Simulation summary

ωB97X-D3(BJ) run on the gas-phase protolysis MoF5 + CH3CH(CH3)OH → Mo(CH3CH(CH3)O)F4 + HF finished: Mo-O distance (new bond in the first product) = 1.81 Å, Mo-O Mayer bond order (new bond in the first product) = 1.17, Hirshfeld charge on the Mo in the first product = 1.01 e, H-F distance (new bond in the second product) = 0.93 Å, H-F Mayer bond order (new bond in the second product) = 0.97